{"compound": "monoclinic ZrO2", "space_group": "#14", "system": "substitutional N on the O site paired with substitutional Cl on the O site, charge -1, spin 1/2, on the O site with 4 Zr at a mean 2.21 Å and the O site with 3 Zr at a mean 2.09 Å, about C1 symmetry, nucleus: Zr with 7 O at 2.04 to 2.31 Å, 3.27 Å from the atom with the most spin", "method": "HSE06", "remark": "not checked against measurements", "quadrupole coupling eQVzz/h of ⁹¹Zr [MHz]": -20.2, "field-gradient asymmetry η": 0.61}
{"compound": "ordered Hf0.5Zr0.5O2", "space_group": "#7", "system": "substitutional Ti on the Hf site paired with substitutional Al on the Hf site, polar orthorhombic phase, Hf and Zr in alternate (001) planes, charge 0, spin 1/2, about C1 symmetry, nucleus: Zr with 7 O at 2.05 to 2.34 Å, 3.57 Å from the atom with the most spin", "method": "DD-PBE0 on HSE06 geometries", "remark": "a lower, rearranged state exists", "quadrupole coupling eQVzz/h of ⁹¹Zr [MHz]": -27.8, "net spin on the atom (in its Voronoi cell) [electrons]": -0.001}